Calculated properties

crystal, symmetry, system, theory, remark, result
tetragonal terbium phosphate, -, nitrogen replacing oxygen, r²SCAN with HSE06 band edges, 4f levels left out, (0/+) charge transition level above the VBM 1.44 eV; (0/+) charge transition level below the CBM 6.44 eV; (-/0) charge transition level above the VBM 2.86 eV; (-/0) charge transition level below the CBM 5.02 eV
SrY₂Si₃O₁₀, No. 2, "lanthanum replacing strontium, in the growth that favours it most", r²SCAN with HSE06 band edges, further charges may be stable, formation energy ΔEf with the Fermi level at the center of the bandgap -0.72 eV